Calculated properties

Crystal	Symmetry	System	Functional	Remark	Result
zinc-blende GaP	F-43m	Si on the P site, charge -1	r²SCAN	-	on-site force constant of Si (in any direction) 14.4 eV/Å²
the reaction HCN* → CH* + N* on Ru(10-15)	-	-	optB88-vdW//rev-vdW-DF2	not checked against measurements	reaction energy (each species adsorbed separately) -0.40 eV
methylated amorphous SiO2 as a model for SiOCH, with 2.8 Si–CH3 nm⁻² and 1.4 OH nm⁻²	-	reaction O-H* + Ge2H6 → O-GeH3* + GeH4, 1.45 nm² cell, gas at 10 Pa	transition-state theory on ωB97M-V//r²SCAN+rVV10	r2SCAN+rVV10 missed its lab check on sticking probabilities; one patch of a glass that a learned potential made; the slab may have a lower form; with estimated vibrations	log10 of the net rate per site in s⁻¹, ignoring competing reactions (150 °C) -20.6; log10 of the net rate per site in s⁻¹, ignoring competing reactions (250 °C) -16.6; log10 of the net rate per site in s⁻¹, ignoring competing reactions (350 °C) -13.8; log10 of the net rate per site in s⁻¹, ignoring competing reactions (450 °C) -11.8
monoclinic HfO2	P21/c	Sn migration by the interstitial mechanism, path: the lowest for long-range travel along one line, charge 0	HSE06	not checked against measurements	lowest principal value of the saddle's elastic dipole less the ground state's orientation average (positive if it expands the crystal) 4.1 eV; middle principal value of the saddle's elastic dipole less the ground state's orientation average (positive if it expands the crystal) 12.5 eV; highest principal value of the saddle's elastic dipole less the ground state's orientation average (positive if it expands the crystal) 19.8 eV
vacuum-separated ZrO2 (001) slab containing 6 cation planes and constructed from the tetragonal structure (space group P42/nmc)	-	indexed on a 3.6 × 3.6 × 5.2 Å cell, with 2 × (O added as a peroxide) on each face per 26 Å² cell	r²SCAN+rVV10	not checked against measurements	effective coordination number in cation layer 1 (counted from the surface, mean of both faces) 7.4; effective coordination number in cation layer 2 (counted from the surface, mean of both faces) 6.7; effective coordination number in cation layer 3 (counted from the surface, mean of both faces) 6.7
Mo(C6H6)2 adsorbed on Si-terminated hexagonal MoSi2(10-11)	-	-	r²SCAN+rVV10//rev-vdW-DF2	the same calculation in rev-vdW-DF2 missed its lab check on binding energies	harmonic free energy of adsorption at 10 Pa (200 °C) -0.11 eV; harmonic free energy of adsorption at 10 Pa (300 °C) 0.13 eV; harmonic free energy of adsorption at 10 Pa (400 °C) 0.38 eV
reaction Mo((CH3)3CN)2Cl2* + O* → Mo(CH3C(CH2)(CH3)N)((CH3)3CN)Cl2* + OH* on Mo(110)	-	-	harmonic transition-state theory on optB88-vdW//rev-vdW-DF2	the same calculation in rev-vdW-DF2 missed its lab check on barriers	log10 of the forward rate constant in s⁻¹ (200 °C, per site at unit coverages) -2.5; log10 of the forward rate constant in s⁻¹ (300 °C, per site at unit coverages) 0.0; log10 of the forward rate constant in s⁻¹ (400 °C, per site at unit coverages) 1.8; log10 of the backward rate constant in s⁻¹ (300 °C, per site at unit coverages) 5.4
HfNiGa	P-62m	r2SCAN structure	LAK	-	mean Fermi velocity 5.14 ×10⁵ m/s
diamond cubic Si	Fd-3m	Rh on Si's site, net spin 0 μB at charge +1 and 1 μB at charge 0	HSE06	such values missed their lab check	emission width at 0 K (electron capture at charge +1) 0.12 eV; emission width at 0 K (hole capture at charge 0) 0.12 eV
gas-phase dissociative ionization e⁻ + InMe(PH3) → InMe⁺ + PH3 + 2 e⁻	-	-	r²SCAN-D4//ωB97X-D3(BJ)	not checked against measurements	thermochemical threshold energy at 0 K 7.42 eV
an isolated pair of neutral Ru and Pd atoms	-	lowest electronic state found, relative to the separate atoms	scalar-relativistic LDA	not checked against measurements	interaction energy (0.8 Å apart) 548.4 eV; interaction energy (0.9 Å apart) 321.0 eV; interaction energy (1 Å apart) 192.6 eV; interaction energy (1.1 Å apart) 117.3 eV; interaction energy (1.2 Å apart) 71.71 eV; interaction energy (1.3 Å apart) 43.52 eV
single gas-phase pair of neutral Be and Te atoms	-	lowest electronic state found, relative to the separate atoms	scalar-relativistic CCSD(T)	not checked against measurements	interaction energy (0.4 Å apart) 851.4 eV; interaction energy (0.45 Å apart) 634.7 eV; interaction energy (0.5 Å apart) 482.1 eV; interaction energy (0.6 Å apart) 283.3 eV; interaction energy (0.7 Å apart) 169.8 eV; interaction energy (0.8 Å apart) 105.3 eV
breaking of the Si-O bond in a cluster model of SiO2, Si(OSiH3)(OH)2-OSiH3, by aqueous H2O2 along a pathway that preserves the latter's O-O bond	-	3 further explicit waters, etchant at 1 mol/L, associative path	ωB97M-V/C-PCM//B3LYP-D4	this method missed its lab check	Gibbs energy barrier at 25 °C (largest rise from the reactants or any minimum reached first) 84.8 kJ/mol; log10 of the Eyring rate per bond in s⁻¹ (25 °C, 1 mol/L of etchant) -2.1
Cu2O(100) with 5.6 bridging OH/nm² (model of native copper oxide)	-	reaction O-H* + HfCp2Me2 → O-Hf(C5H5)2Me* + CH4 (HfCp2Me2 = bis(cyclopentadienyl)dimethylhafnium), 1.43 nm² cell	r²SCAN+rVV10	-	H-C distance at the transition state (a bond that the reaction forms) 1.50 Å; Hf-O distance at the transition state (a bond that the reaction forms) 2.26 Å; O-H distance at the transition state (a bond that the reaction breaks) 1.12 Å; Hf-C distance at the transition state (a bond that the reaction breaks) 2.61 Å; lower bound on the transition state's imaginary frequency 742 cm-1; zero-point correction to the transition-state energy (relative to the separated reactants) -0.03 eV
gas-phase dissociative electron attachment e⁻ + InMe(NMe2) → InMe + NMe2⁻	-	-	ωB97M-V//ωB97X-D3(BJ)	not checked against measurements	thermochemical threshold energy at 0 K 0.56 eV
silicon–carbon bond cleavage by HF under aqueous conditions for SiC or SiCO modeled as the cluster Si(OH)3-CH2CH2SiH3	-	3 further explicit waters, etchant at 1 mol/L, associative path	ωB97M-V/SMD//B3LYP-D4	this method missed its lab check	electronic energy of the reactant complex relative to the separated reactants -31.1 kJ/mol; electronic energy of the first transition state relative to the separated reactants (Si-F forms and H transfer) 7.5 kJ/mol; electronic energy of the intermediate relative to the separated reactants (adduct) -3.5 kJ/mol; electronic energy of the second transition state relative to the separated reactants (Si-C breaks and 2 H transfers) 104.5 kJ/mol; electronic energy of the product complex relative to the separated reactants -151.7 kJ/mol
fourth transition state in the aqueous cleavage of the Si-N bond of Si(NH2)2F-NHSiH3 (a cluster model of silicon nitride) by H3PO4	-	3 further explicit waters, etchant at 1 mol/L, associative path; at this point: 3 H transfers	B3LYP-D4/C-PCM	-	Si-N distance (bond to the leaving group) 1.825 Å; magnitude of the imaginary frequency 575 cm-1
GaN	P63mc	wurtzite structure, in tension along [2-1-10], other stresses relaxed	r²SCAN	-	lowest phonon frequency (over a small supercell's wavevectors without the translations, negative if imaginary, at 22.5% tensile strain) 2.46 THz
amorphous In-Ga-Zn oxide (In:Ga:Zn = 1:1:2)	-	O atom (bonded to 1 In, 1 Ga and 2 Zn; to 1 In and 3 Zn without the defect; 3.96 Å from the defect) at an O vacancy (charge +2; the missing O was bonded to 2 Ga and 1 Zn; nearest metals Ga at 1.7 Å, Zn at 1.9 Å, Ga at 1.9 Å, Zn at 3.3 Å and In at 3.3 Å)	HSE06 on r²SCAN geometries	such values missed their lab check; a learned potential made the glass; the structure isn't a minimum in HSE06; includes a lasting rearrangement of the glass	quadrupole coupling C_Q of ¹⁷O 1.91 MHz
Mo(NH)(CO)* → Mo(NH)* + CO* on the Mo/N-terminated β-Mo2N(001) surface	-	-	harmonic transition-state theory on rev-vdW-DF2	this method missed its lab check on barriers; an earlier saddle may be higher	log10 of the forward rate constant in s⁻¹ (200 °C) 6.8; log10 of the forward rate constant in s⁻¹ (300 °C) 7.9; log10 of the forward rate constant in s⁻¹ (400 °C) 8.7
Al(N(CH3)3) adsorbed on Rh(111) precovered with 9.9 AlCl per nm²	-	1.01 nm² cell	optB88-vdW//rev-vdW-DF2	the same calculation in rev-vdW-DF2 missed its lab check on clean surfaces; an adsorbed state may be short-lived	formation energy (against Al(s), CH4(g), NH3(g) and H2(g)) 2.25 eV
aqueous species Ge(C2O4)(OH)4²⁻	-	octahedral, singlet, ligand bound by 2 carboxyl O; ligand, in any protonation state: oxalate	ωB97M-V/SMD//B3LYP-D4 with no outer waters	-	intrinsic atomic orbital charge on Ge 1.67 e; intrinsic atomic orbital charge on the oxalate ligand -1.45 e; mean intrinsic atomic orbital charge per hydroxide ligand -0.56 e; intrinsic atomic orbital charge on the most positive H 0.386 e
amorphous InZnO_x (In/Zn = 1/2)	-	O atom (bonded to 3 In and 1 Zn; 1.74 Å from the defect) at interstitial H (charge -1; as a hydroxyl; nearest metals Zn at 2.4 Å, Zn at 2.5 Å, In at 2.6 Å, In at 2.6 Å and In at 2.8 Å)	HSE06 on r²SCAN geometries	such values missed their lab check; a learned potential made the glass; it may ionize in a larger cell; metals trap two of the electrons, and in HSE06 such forms are almost never as stable as charge +1; includes a lasting rearrangement of the glass	quadrupole coupling C_Q of ¹⁷O 2.99 MHz
amorphous WO3, OH coverage 4.1 nm⁻² (native WOx model)	-	reaction Ru(cymene)(chd) → Ru(cymene)* + chd (Ru(cymene)(chd) = (1,3-cyclohexadiene)(p-cymene)ruthenium), 1.46 nm² cell, gas at 10 Pa	transition-state theory on optB88-vdW//r²SCAN+rVV10	r2SCAN+rVV10 missed its lab check on sticking probabilities; a lower path may exist; an upper limit; from a constrained structure, not a true saddle; one patch of a glass that a learned potential made; with estimated vibrations	log10 of the reaction probability per collision (250 °C) -8.9
adlayer of tmeda on Ni/Si-terminated NiSi(111)	-	1.54 nm² cell, tmeda: tetramethylethylenediamine	rev-vdW-DF2	-	work function (2.6 per nm²) 2.04 eV; mean Bader charge per adsorbate (2.6 per nm²) -0.06 e
amorphous InGaZnO_x (In/Ga/Zn molar ratio 1/1/4)	-	O atom (bonded to 1 In, 1 Ga and 1 Zn; 2.75 Å from the defect) at an O vacancy (charge 0; the missing O was bonded to 2 Ga and 1 Zn; nearest metals Ga at 1.4 Å, Ga at 1.6 Å, Zn at 1.7 Å, Ga at 3.1 Å and Ga at 3.5 Å)	r²SCAN	such values missed their lab check; a learned potential made the glass	quadrupole coupling C_Q of ¹⁷O 4.83 MHz; field-gradient asymmetry η 0.19
CoAl	Pm-3m	self-supporting film (orientation (100), thickness 0.42 nm), 3 atomic layers, both faces Al-terminated, 300 K, current along [011]	GGA-PBEsol	not checked against measurements	ballistic conductance per width 4.75 G₀/nm; ballistic conductance per cross-sectional area 0.870 ×10¹⁵ S/m²; ratio to the bulk's ballistic conductance per area 1.99; ratio to the bulk's conductivity (at the same constant relaxation time) 2.06; share of the ballistic conductance in the majority spin channel 64 %
Ga_Ni in FM Ni(111) (site depth 2.0 Å)	-	-	BEEF-vdW on rescaled rev-vdW-DF2 geometries	the same calculation in rev-vdW-DF2 missed its lab check on pure metals	substitution energy (Ga taken from gaseous GaH3 minus 3/2 H2, Ni returned to ferromagnetic solid Ni) -2.34 eV; segregation energy (from the like site 4.0 Å deep, negative if this site is favored) -0.05 eV
amorphous InGaZnO_x (In/Ga/Zn molar ratio 5/1/3)	-	O atom (neighbours Ga at 1.83 Å (which has 5 O), In at 2.10 Å (5 O), In at 2.16 Å (4 O); 3.34 Å from the defect) at an O vacancy (charge 0; the missing O was bonded to 3 In and 1 Zn; nearest metals In at 1.7 Å, In at 1.8 Å, In at 2.7 Å, Zn at 2.7 Å and In at 3.6 Å)	LAK on r²SCAN geometries	such values missed their lab check; a learned potential made the glass; the sign means little, as η is near 1	quadrupole coupling C_Q of ¹⁷O 3.88 MHz; field-gradient asymmetry η 0.92
gas-phase dissociation ZnEt2 → ZnEt + C2H5	-	-	B2GP-PLYP-D3(BJ)//ωB97X-D3(BJ)	not checked against measurements	bond dissociation energy at 0 K 2.73 eV
La,Gd-codoped polar orthorhombic (Pca2_1) HfO2 with La on 3.12% and Gd on 3.12% of the cation sites and compensating vacancies on 1.56% of the O sites	-	stress-free, one quasi-random Hf30LaGdO63 cell, uniform polarization reversal with the polar and spacer layers swapping roles	r²SCAN	not checked against measurements	energy of the reversed state relative to the start, with the dopants left in place 16.4 meV per formula unit; spontaneous polarization (half the charge switched along c) 46.3 μC/cm²
surface reaction SiH4_ads + I_ads → SiH3_ads + HI_ads on Si-terminated Mo3Si(110)	-	-	rev-vdW-DF2	not checked against measurements	reaction energy (each species adsorbed separately) 1.11 eV